Simulation summary

LuYTe3 (R3m) by HSE06+D3 => enthalpy of formation -1.5 eV/atom
K4Li2MgSiAs4 (I-42m) by r2SCAN+rVV10 => enthalpy of formation -0.7 eV/atom
CsKIn2F6 (P21/m, No. 11) by r2SCAN+rVV10 => enthalpy of formation -2.8 eV/atom
Ba6La3Cu6Ta3O25 (Pmm2, No. 25) by r²SCAN => enthalpy of formation -2.6 eV/atom
Tb2Br3 (terbium sesquibromide) (C2/m, No. 12) by r2SCAN+rVV10 => enthalpy of formation -1.8 eV/atom
Ba(O2)2 (barium superoxide) (R-3m, No. 166) by r2SCAN+rVV10 => enthalpy of formation -1.3 eV/atom
CaSiF6 (R-3) by r²SCAN => enthalpy of formation -3.8 eV/atom [measured: CaSiF6 (tetragonal): formation enthalpy = -2824 kJ/mol (298.15 K)]
Tl2Ti4O9 (P-3c1, No. 165) by r2SCAN+rVV10 => enthalpy of formation -2.8 eV/atom